Computed values

1. Al on Ga's site with added F near the interface of amorphous SiO2 on amorphous InGaZnO4 (model 2), 4.1 Å into the amorphous InGaZnO4 from interface 1: HSE06 (remark: one site in one model) spin-only total magnetic moment of the supercell, charge state 0 1 Bohr magnetons, max. Hirshfeld spin per atom (O, q = 0) 0.60 Bohr magnetons
2. H interstitial near the amorphous HfO2/amorphous SiO2 interface, 5.5 Å inside a-HfO2 from interface 2, coordinated by 1 O (q = +2) or 3 Hf (q = -1): HSE06 (remark: one site in one model; a charge may be bound only by the small cell) spin-only total magnetic moment of the supercell, charge state +2 1 Bohr magnetons, nearest-neighbour distance of the H atom (H–O), q = +2 0.999 angstrom, partial charge of the hydrogen atom from intrinsic atomic orbitals, charge state +2 0.36 e, max. Hirshfeld spin per atom (O, q = +2) 0.60 Bohr magnetons
3. one Se atom on free-standing monolayer h-BN with a divacancy, where it lands: r2SCAN+rVV10 (remark: bonds of the sheet break open) total spin magnetic moment 0.00 Bohr magnetons
4. vacant O site near the boundary between non-crystalline Al2O3 and non-crystalline In3GaZn2O8, at a depth of 5.4 Å in amorphous In3GaZn2O8 from interface 1, with 3 In and 1 Zn nearest neighbors: HSE06 (remark: one site in one model) spin-only total magnetic moment of the supercell, charge state +2 0.00 Bohr magnetons, shortest interatomic distance across the vacant site, In-Zn, for charge state q = +2 3.18 angstrom
5. substitutional F on the Se site in freestanding 2H-WSe2 monolayer: HSE06 (remark: such sites, shapes and spins missed their lab check) net spin polarization N_↑ − N_↓ in the +1 charge state 0.0 Bohr magnetons, nearest-neighbour F–W distance in charge state +1 2.22 angstrom, Bader charge on F (q = +1) -0.75 e, net spin polarization N_↑ − N_↓ in the 0 charge state 1 Bohr magnetons, nearest-neighbour F–W distance in charge state 0 2.14 angstrom, Bader charge on F (q = 0) -0.76 e
6. interstitial hydrogen near the interfaces of SiO2 on the polar basal faces of 4H-SiC, 2.0 Å into the amorphous SiO2 from interface 2, the C face, (000-1), of 4H-SiC against SiO2, bonded to 1 O at charge +1, bonded to 1 C at charge -1: HSE06 (remark: one site in one model; its depth differs with its charge) spin-only total magnetic moment of the supercell, charge state -1 0.00 Bohr magnetons, nearest-neighbour distance of the H atom (H–C), q = -1 1.093 angstrom, partial charge of the hydrogen atom from intrinsic atomic orbitals, charge state -1 0.20 e
7. lone S atom on a substrate-free pristine SiO2 bilayer with a hexagonal lattice, landing-site geometry: r2SCAN+rVV10 total spin magnetic moment 2 Bohr magnetons
8. silicon dangling bond with three oxygen back bonds near the interface between SiO2 and Si(001) (model 4), 3.3 Å into the a-SiO2 from interface 1: HSE06 (remark: one site in one model) spin-only total magnetic moment of the supercell, charge state 0 1 Bohr magnetons, nearest-neighbour distance of the Si atom (Si–O), q = 0 1.631 angstrom, partial charge of the silicon atom from intrinsic atomic orbitals, charge state 0 1.39 e, max. Hirshfeld spin per atom (Si, q = 0) 0.67 Bohr magnetons